DFT results

Compound; Symmetry; Case; Method; Remark; Result
KNi2Sb2P2; Immm; -; optB88-vdW; -; density of states within about 0.2 eV of the Fermi level 0.429 states/eV per atom
orthorhombic Ti2W3Sn; Cmmm, #65; -; r2SCAN; -; volume 16.6 Å³ per atom
trigonal ordered SnS1.5Se0.5; P3m1, #156; under biaxial strain of +1% in the (0001) plane; r2SCAN+D3(BJ); -; strain normal to the (0001) plane -0.767 %
tetragonal MgY2Ag; I-4m2, #119; -; r2SCAN; -; formation energy -0.10 eV per atom
Na3In3Ga2N6; P-6; -; PBEsol; -; density of states within about 0.4 eV of the Fermi level 0.482 states/eV per atom
monoclinic W2TiS5Te; Cm, #8; -; vdW-DF2; -; volume 22.6 Å³ per atom
tetragonal Ag2CuAu2; I4mm, #107; -; vdW-DF-C09; doubtful: it includes the strain energy of another functional's geometry; formation energy 0.00 eV per atom
triclinic CsPbInBr5Cl; P1, #1; 1.5 GPa; HSE06; -; calculated band gap 3.50 eV